PBEsol run on SnZr2O6 (C2) finished: shear modulus (Hill average) = 7.49 GPa, Young's modulus (Hill average) = 13.73 GPa, Poisson's ratio (Hill average) = -0.083, longitudinal speed of sound in a polycrystal = 2.120 km/s, transverse speed of sound in a polycrystal = 1.555 km/s
PET-OMat-S (machine-learned potential) run on Zn3Se2 (P4mm) finished: shear modulus (Hill average) = 4.17 GPa, Young's modulus (Hill average) = 10.74 GPa, Poisson's ratio (Hill average) = 0.286, longitudinal speed of sound in a polycrystal = 1.924 km/s, transverse speed of sound in a polycrystal = 1.053 km/s, elastic Debye temperature = 111.0 K
rev-vdW-DF2 run on CdBrI (P3m1) finished: shear modulus (Hill average) = 8.81 GPa, Young's modulus (Hill average) = 22.85 GPa, elastic constant C11 = 44.22 GPa, elastic constant C12 = 17.40 GPa, elastic constant C13 = 9.54 GPa
MACE-MPA-0 (machine-learned potential) run on Li8BaSrB4O12 (Cmmm) finished: shear modulus (Hill average) = 29.79 GPa, Young's modulus (Hill average) = 77.63 GPa, Poisson's ratio (Hill average) = 0.303, longitudinal speed of sound in a polycrystal = 6.077 km/s, transverse speed of sound in a polycrystal = 3.230 km/s, elastic Debye temperature = 475.6 K
PET-OMat-S (machine-learned potential) run on GaSc4N5 (I4/m) finished: shear modulus (Hill average) = 126.5 GPa, Young's modulus (Hill average) = 311.0 GPa, elastic constant C11 = 342.3 GPa, elastic constant C12 = 123.0 GPa, elastic constant C13 = 112.5 GPa, elastic constant C33 = 341.4 GPa
PBEsol run on InAlAsSb (Pmm2), fixed InAlPSb cell finished: shear modulus (Hill average) = 27.07 GPa, Young's modulus (Hill average) = 71.94 GPa
PET-OMat-S+D3(BJ) (machine-learned potential) run on ordered AlP0.2As0.8 (Cm) finished: shear modulus (Hill average) = 40.26 GPa, Young's modulus (Hill average) = 102.5 GPa, Poisson's ratio (Hill average) = 0.273, Vickers hardness (empirical estimate) = 6.079 GPa, longitudinal speed of sound in a polycrystal = 6.093 km/s, transverse speed of sound in a polycrystal = 3.402 km/s
PBEsol run on willemite-II Si3N4 (I-43d) finished: shear modulus (Hill average) = 145.7 GPa, Young's modulus (Hill average) = 368.5 GPa, elastic constant C11 = 373.3 GPa, elastic constant C12 = 204.0 GPa, elastic constant C44 = 209.6 GPa; vs expt.: Si3N4 (phase not stated): shear modulus 123 GPa (isotropic average), Young's modulus 310 GPa (bulk)